First-principles data

Task: estimate the r2SCAN meta-GGA result for LaYPtAg [F-43m].
Answer: Im ε_inter at ħω = 3 eV 6.3 and Im ε_inter at ħω = 5 eV 9.8

Q: What does r2SCAN meta-GGA give for Sc2Ni2Si [C2/c]?
A: The Im ε_inter at ħω = 3 eV is 13 and the Im ε_inter at ħω = 5 eV is 8.4.

Task: estimate the r2SCAN meta-GGA result for Sr2InGa2 [P4/mbm].
Answer: Im ε_inter at ħω = 0.5 eV 45, Im ε_inter at ħω = 0.75 eV 20, Im ε_inter at ħω = 1 eV 25, Im ε_inter at ħω = 1.25 eV 25, Im ε_inter at ħω = 1.5 eV 22 and Im ε_inter at ħω = 2 eV 14

Task: estimate the r2SCAN meta-GGA result for Y4Ru2Ag [R-3m].
Answer: Im ε_inter at ħω = 0.5 eV 51, Im ε_inter at ħω = 0.75 eV 47, Im ε_inter at ħω = 1 eV 36, Im ε_inter at ħω = 1.25 eV 26, Im ε_inter at ħω = 1.5 eV 27 and Im ε_inter at ħω = 2 eV 20

Q: What does r2SCAN meta-GGA give for DyCuAs2 [P4/nmm]?
A: The Im ε_inter at ħω = 0.5 eV is 24, the Im ε_inter at ħω = 0.75 eV is 20, the Im ε_inter at ħω = 1 eV is 12, the Im ε_inter at ħω = 1.25 eV is 11, the Im ε_inter at ħω = 1.5 eV is 11 and the Im ε_inter at ħω = 2 eV is 12.

Q: What does r2SCAN+rVV10 give for Ag2CuSbTe4 [I-42m]?
A: The Im ε_inter at ħω = 3 eV is 7.5 and the Im ε_inter at ħω = 5 eV is 8.2.

Task: estimate the r2SCAN meta-GGA result for Nb2CuAs [P21/m].
Answer: Im ε_inter at ħω = 3 eV 17 and Im ε_inter at ħω = 5 eV 12

Q: What does r2SCAN meta-GGA give for GdFe4Al8 [I4/mmm]?
A: The Im ε_inter at ħω = 0.5 eV is 61, the Im ε_inter at ħω = 0.75 eV is 35, the Im ε_inter at ħω = 1 eV is 35, the Im ε_inter at ħω = 1.25 eV is 30, the Im ε_inter at ħω = 1.5 eV is 20 and the Im ε_inter at ħω = 2 eV is 17.

Task: estimate the r2SCAN meta-GGA result for ScZr2NiAu2Al3 [Amm2].
Answer: Im ε_inter at ħω = 0.5 eV 56, Im ε_inter at ħω = 0.75 eV 47, Im ε_inter at ħω = 1 eV 40, Im ε_inter at ħω = 1.25 eV 32, Im ε_inter at ħω = 1.5 eV 26 and Im ε_inter at ħω = 2 eV 22

Task: estimate the r2SCAN meta-GGA result for Pt2Sb [Cmc21].
Answer: Im ε_inter at ħω = 0.5 eV 66, Im ε_inter at ħω = 0.75 eV 54, Im ε_inter at ħω = 1 eV 42, Im ε_inter at ħω = 1.25 eV 41, Im ε_inter at ħω = 1.5 eV 41 and Im ε_inter at ħω = 2 eV 34

Task: estimate the r2SCAN meta-GGA result for AgGa2Al5 [I4/mmm].
Answer: Im ε_inter at ħω = 3 eV 9.0 and Im ε_inter at ħω = 5 eV 1.8

Task: estimate the r2SCAN meta-GGA result for CaY2Ni4Ga2 [C2/m].
Answer: Im ε_inter at ħω = 0.5 eV 89, Im ε_inter at ħω = 0.75 eV 50, Im ε_inter at ħω = 1 eV 33, Im ε_inter at ħω = 1.25 eV 25, Im ε_inter at ħω = 1.5 eV 18 and Im ε_inter at ħω = 2 eV 14